Computed values

We ran DFT-PBEsol on L10 titanium aluminide and found that its product of resistivity and electron mean free path, averaged over directions is 8.658 10⁻¹⁶ Ω m², its basal-plane ρλ is 8.091 10⁻¹⁶ Ω m², its ρ$_0$ × λ (∥ c) is 10.07 10⁻¹⁶ Ω m², its ν (Hill average) is 0.250, its polycrystalline longitudinal sound velocity is 7.417 km/s and its polycrystalline shear wave velocity is 4.281 km/s. Experimentally, TiAl (γ, P4/mmm) has a Poisson's ratio of 0.238.

When Ru$_2$TiTa (space group #123) is calculated with DFT-PBEsol, the product of resistivity and electron mean free path, averaged over directions is 9.406 10⁻¹⁶ Ω m², the basal-plane ρλ is 10.74 10⁻¹⁶ Ω m², the ρ$_0$ × λ (∥ c) is 7.529 10⁻¹⁶ Ω m², the ν (Hill average) is 0.345, the polycrystalline longitudinal sound velocity is 5.514 km/s and the polycrystalline shear wave velocity is 2.685 km/s.

We ran DFT-PBE on hexagonal close-packed sodium and found that its product of resistivity and electron mean free path, averaged over directions is 14.07 10⁻¹⁶ Ω m², its basal-plane ρλ is 14.09 10⁻¹⁶ Ω m², its ρ$_0$ × λ (∥ c) is 14.04 10⁻¹⁶ Ω m², its ν (Hill average) is 0.296, its polycrystalline longitudinal sound velocity is 3.665 km/s and its polycrystalline shear wave velocity is 1.973 km/s. When Na (Im-3m) is measured, the transverse speed of sound is 1.7 km/s (293 K). When Na (bcc, Im-3m) is measured, the Poisson's ratio is 0.315 (90 K) and the longitudinal speed of sound is 3310 m/s.

We ran DFT-r2SCAN on RhIrAgCu (space group P3m1) and found that its product of resistivity and electron mean free path, averaged over directions is 7.832 10⁻¹⁶ Ω m², its basal-plane ρλ is 6.911 10⁻¹⁶ Ω m², its ρ$_0$ × λ (∥ c) is 10.68 10⁻¹⁶ Ω m², its ν (Hill average) is 0.334, its polycrystalline longitudinal sound velocity is 4.704 km/s and its polycrystalline shear wave velocity is 2.347 km/s.

When WTaCSi (space group P3m1) is calculated with DFT-PBEsol, the product of resistivity and electron mean free path, averaged over directions is 11.80 10⁻¹⁶ Ω m², the basal-plane ρλ is 11.96 10⁻¹⁶ Ω m², the ρ$_0$ × λ (∥ c) is 11.50 10⁻¹⁶ Ω m², the ν (Hill average) is 0.303, the polycrystalline longitudinal sound velocity is 5.713 km/s and the polycrystalline shear wave velocity is 3.036 km/s.

We ran DFT-PBEsol on NbVCO (space group #156) and found that its product of resistivity and electron mean free path, averaged over directions is 15.00 10⁻¹⁶ Ω m², its basal-plane ρλ is 12.90 10⁻¹⁶ Ω m², its ρ$_0$ × λ (∥ c) is 22.23 10⁻¹⁶ Ω m², its ν (Hill average) is 0.289, its polycrystalline longitudinal sound velocity is 7.826 km/s and its polycrystalline shear wave velocity is 4.263 km/s.

When sudburyite (palladium antimonide) is calculated with DFT-r2SCAN, the product of resistivity and electron mean free path, averaged over directions is 10.28 10⁻¹⁶ Ω m², the basal-plane ρλ is 10.36 10⁻¹⁶ Ω m², the ρ$_0$ × λ (∥ c) is 10.12 10⁻¹⁶ Ω m², the ν (Hill average) is 0.363, the polycrystalline longitudinal sound velocity is 4.198 km/s and the polycrystalline shear wave velocity is 1.948 km/s.

When TaSiC$_2$ (space group #160) is calculated with DFT-PBEsol, the product of resistivity and electron mean free path, averaged over directions is 15.17 10⁻¹⁶ Ω m², the basal-plane ρλ is 16.97 10⁻¹⁶ Ω m², the ρ$_0$ × λ (∥ c) is 12.52 10⁻¹⁶ Ω m², the ν (Hill average) is 0.307, the polycrystalline longitudinal sound velocity is 6.464 km/s and the polycrystalline shear wave velocity is 3.410 km/s.